Calculated properties

| Formula | Symmetry | Case | Theory | Result |
|---|---|---|---|---|
| Ag$_{2}$PbSnCl$_{6}$ | R3, #146 | - | PBEsol | E$_{f}$ -0.84 eV per atom |
| Ta2WAl | P4/mmm | neutral Ta-on-Al antisite, 32-atom cell | LDA | DOS near E$_{F}$ (about ±0.4 eV) 0.627 states/eV per atom |